Computed values

Crystal; Symmetry; Case; Functional; Remark; Specific surface energy [J/m^2]; expt.
fcc Ca; Fm-3m; (110) surface, 9.8 Å film; DFT-PBE; -; 0.53; -
Be₃ZnS₂Se₂(112̄0) surface; R3m, no. 160; 7.2 Å film; PET-OMat-S (machine-learned potential); -; 0.29; -
GaAlSb₂(010) surface; Cm, no. 8; 11.0 Å film; DFT-PBE; -; 0.50; -
Zr₂NbN₃(101̄0) surface; P3̄m1, no. 164; 11.0 Å film; DFT-PBEsol; -; 2.66; -
Ti₃Nb₃Bi₂(101̄0) surface; R32, no. 155; 6.5 Å film; DFT-PBEsol; -; 1.73; -
rutile TiO₂(001) surface; P4₂/mnm, no. 136; 8.8 Å film; DFT-PBEsol; doubtful: it includes the strain energy of another functional's geometry; 1.25; TiO2 (rutile, P42/mnm): mean surface energy 2.2 J/m² (calorimetry)
LiBC₅(010) surface; Amm2, no. 38; 11.5 Å film; PBEsol+D3; doubtful: it includes the strain energy of another functional's geometry; 3.79; -
BaTe₃(100) surface; P4̄2₁m, no. 113; 4.0 Å film; DFT-PBE; doubtful: it includes the strain energy of another functional's geometry; 0.29; -
NiCu2Al; F-43m; (110) surface, 8.1 Å film; DFT-PBE; doubtful: it includes the strain energy of another functional's geometry; 1.48; -
CuSn₄(110) surface; Ccce, no. 68; 5.5 Å film; MACE-MPA-0 (machine-learned potential); -; 0.32; -
wurtzite ZnSe(112̄0) surface; -; 10.1 Å film; DFT-PBE; -; 0.27; ZnSe (F-43m): surface energy 0.6 J/m² ((110) face, fracture energy, fracture experiments)
TiNbO4; I-4m2; (100) surface, 5.9 Å film; DFT-PBE; -; 0.64; -
FeS(001) surface; Pnma, no. 62; 8.4 Å film; optB86b-vdW; doubtful: it includes the strain energy of another functional's geometry; 0.96; -
MoNiSi(110) surface; F4̄3m, no. 216; 5.9 Å film; SevenNet-l3i5 (machine-learned potential); -; 1.92; -
MoP₂(010) surface; Cmc2₁, no. 36; 22.3 Å film; revPBE; doubtful: it includes the strain energy of another functional's geometry; 1.11; -
InSc₂BN₄(010) surface; Cm, no. 8; 5.2 Å film; DFT-PBEsol; doubtful: the cells may differ in a second way, such as a distortion that only some of them made, so their differences needn't come from the stated change; 1.07; -